Computed values

[optB88-vdW//rev-vdW-DF2] SiCl4* → SiCl3* + Cl* on Mo(111) (remark: the same calculation in rev-vdW-DF2 missed its lab check; it probably has a faster way to split; no saddle, as the path falls straight to the products; a reactant or product has no intact minimum; further bonds break past the saddle): top of the proposed energy profile, with the gas-phase reactant as the zero of energy = -1.16 eV
[RPBE//rev-vdW-DF2] the reaction SiH4* → SiH3* + H* on Rh(211) precovered with 5.6 Cl per nm², 1.07 nm² cell (remark: any barrier to entering the layer is left out; no saddle, as the path falls straight to the products): top of the proposed energy profile, with the gas-phase reactant as the zero of energy = 0.45 eV
[r2SCAN+rVV10//rev-vdW-DF2] the reaction Co(CO)3(NO)* → Co(CO)3* + NO* on Al/Co-terminated CoAl(110) precovered with 2.2 CH3CH(CH2)CH3 per nm², 0.91 nm² cell (remark: the same calculation in rev-vdW-DF2 missed its lab check on clean surfaces' barriers; the layer rearranges into a higher form than its reference, and a lower one may exist; the barrier may be far too high, as the top wasn't joined to the reactant; no saddle, as the path falls straight to the products; the slab's lower magnetic state isn't used): top of the proposed energy profile, with the gas-phase reactant as the zero of energy = -2.90 eV
[r2SCAN+rVV10//rev-vdW-DF2] TaI5* scission to TaI4* + I* on Al-terminated Al3Ta (110) precovered by 5.7 I nm⁻², 1.4 nm² cell (remark: the same calculation in rev-vdW-DF2 missed its lab check on clean surfaces' barriers; the layer rearranges into a higher form than its reference, and a lower one may exist; any barrier to entering the layer is left out; no saddle was found on the path): top of the proposed energy profile, with the gas-phase reactant as the zero of energy = -0.14 eV